DFT-r2SCAN predicts that CN3O2Ti6 (C2/m, #12) has a Re ε_r at 633 nm wavelength of -12 and an imaginary part of the relative permittivity at 633 nm of 9.4.

DFT-HSE06 predicts that Sc3SiTe2 (C2/m, #12) has a bandgap calculated with spin–orbit coupling (SOC) of 0.00 eV.

DFT-r2SCAN predicts that Cu2LuO4 (C2/c, #15) has a Pugh ratio (K/G) of 2.42, a longitudinal elastic wave velocity (v_l) of 5.86 km s⁻¹, a v_t of 3.03 km s⁻¹, a Debye-averaged speed of sound of 3.39 km s⁻¹, a θ_D of 461 K and a κ_L,min of 1.4 W/(m K).

r2SCAN+U gives Ba3Fe2NbO9 (P-3m1, #164) a Fe local moment of 3.82 μB and a Nb local moment of 0.03 μB.

DFT-HSE06 gives O6RhSr2Zr (C2/m, #12) a theoretical E_g^dir of 1.47 eV.

r2SCAN shifted to the HSE06 gap gives AuCsH6Si (P1, #1) a zero-frequency electronic refractive index of 1.79, an electronic part of the relative permittivity (ε_el) of 3.21, a n(589 nm) of 1.84, a birefringence Δn at long wavelengths of 0.063, a Δn at 589 nm of 0.067 and an Abbe number V_d of 23.

DFT-r2SCAN gives Al3InLa2Zn4 (P-4m2, #115) a mean La Bader volume of 23.6 Å^3, a mean Zn Bader volume of 22.0 Å^3, a mean In Bader volume of 24.2 Å^3 and a mean Al Bader volume of 15.6 Å^3.

DFT-r2SCAN predicts that LaHgO2Br (P21/m) has a principal EFG component V_zz at the La site of -18.7 ×10²¹ V/m², an asymmetry parameter of the electric field gradient at La of 0.06, a La quadrupolar coupling constant C_Q (absolute value) of 93.2 MHz, a highest nuclear quadrupole resonance frequency of lanthanum of 20.0 MHz, a principal EFG component V_zz at the Br site of 9.87 ×10²¹ V/m² and an asymmetry parameter of the electric field gradient at Br of 0.36.

r2SCAN+rVV10 gives C6H16Cl4MnN2 (P2_1/m, #11) a largest spin magnetic moment in an atom-centered sphere of 4.23 μB.

r2SCAN+rVV10 predicts that C5H3AgO3 (P2_1/c, #14) has a m_e* at 3° from a of 1.8 m_e, an electron effective mass along a direction 3° from the reciprocal axis c* of 4.4 m_e and an electron mass parallel to the b-axis of 10 m_e.

r2SCAN+rVV10 predicts that In2GaBr3 (Immm) has a number of 5s electrons per indium atom in filled states of 1.9, a normalized first moment of the occupied In 5s projected density of states about the VBM of -3.18 eV, a number of 5p electrons per indium atom in filled states of 0.9, a number of 4s electrons per gallium atom in filled states of 1.9, a normalized first moment of the occupied Ga 4s projected density of states about the VBM of -4.02 eV and a number of 4p electrons per gallium atom in filled states of 0.9.

r2SCAN+rVV10 predicts that Ba6P3S (P2_1/c, #14) has a ⟨q_Bader⟩(Ba) of 1.21 e, a ⟨q_Bader⟩(P) of -1.92 e and a ⟨q_Bader⟩(S) of -1.51 e.